Computed values

crystal	space group	method	permittivity at 633 nm (ε1)	permittivity at 633 nm (ε2)
Mn2FeCo2IrAl2	P-4m2	r2SCAN	7.2	23
Si₃Y₃Zn₂	Cmcm, orthorhombic	r2SCAN	6.3	15
Al₂Si₂Tb	P3̄m1, trigonal	r2SCAN	6.7	15
MgTiZn₆	P4/mmm, tetragonal	r2SCAN	0.22	25
Au₆CuPt₂	C2/m, monoclinic	r2SCAN	-8.7	17
cobalt digermanide	Pnnm, orthorhombic	r2SCAN	13	19
Y4AlSi4	C2/m	r2SCAN	7.2	18
MgPt₇Si₂	I4/mmm, tetragonal	r2SCAN	-2.9	24
Bi₃La₄O₂Sr₂	I4/mmm, tetragonal	r2SCAN+rVV10	8.0	4.1
InMg₈Ni₂	C2/m, monoclinic	r2SCAN	-19	20
AlFeLiMo	F4̄3m, cubic	r2SCAN	-6.6	37
Al₂CaCu₂	I4/mmm, tetragonal	r2SCAN	-12	17
Al₂Ga₂Yb	I4/mmm, tetragonal	r2SCAN	6.2	24
NiS₃Ta	P2₁/m, monoclinic	r2SCAN+rVV10	7.0	7.8
PS₃Sc₈Te₄	R3̄m, rhombohedral	r2SCAN	3.2	15
Al₃CuHfIr₂Zr₂	Amm2, orthorhombic	r2SCAN	-0.52	24
C₂GeNb₃	P6₃/mmc, hexagonal	r2SCAN	-2.8	22
CuMg₆Pd₂	P3̄m1, trigonal	r2SCAN	-8.9	15
GeLi₂Zn	P6₃/mmc, hexagonal	r2SCAN	17	5.9
Ca₂Ga₂Ru	Immm, orthorhombic	r2SCAN	-5.2	13
SrLaAg10	Pmmm	r2SCAN	-11	9.4
CrSi₂Ti₂	P4/mbm, tetragonal	r2SCAN	8.2	24
AuPtSc₂	Pmc2₁, orthorhombic	r2SCAN	0.58	16
CuLaNO	P4/nmm, tetragonal	r2SCAN	4.2	2.8